(101)-oriented alpha-cristobalite SiO2 with 4.9 Q3 Si-OH surface sites per nm², band of the bend of CH bonded to two C and Hf (mixed with the C-C stretch of CH bonded to two C and Hf; umbrella of CH3 bonded to N; the highest in wavenumber of 6 such; 3 modes per cell) at the reacting site before the step O-Hf(C5H5)(NMe2)(OH)* + H2O → O-Hf(C5H5)(OH)2* + HNMe2 (earlier: HfCp(NMe2)3 binds at O-H and loses NMe2 as HNMe2, then H2O replaces the grafted group's NMe2 with OH, releasing HNMe2), cell covering 1.6 square nanometres by PBEsol (remark: such values missed their lab check in r2SCAN+rVV10) -> intensity-weighted mean harmonic frequency 1419 cm-1
clean Si(111) 2×2 adatom reconstruction, band of the Si-B stretch of BH2 bonded to Si (one mode per cell) at the reacting site after the step BH3(g) → BH2* + H* (at an adatom and the nearest rest atom (bare Si and bare Si)), cell covering 1.5 square nanometres by r²SCAN+rVV10 (remark: the product may have lower forms) -> wave number (harmonic) 655 cm-1, harmonic wavenumber with deuterium substituted for hydrogen 612 cm-1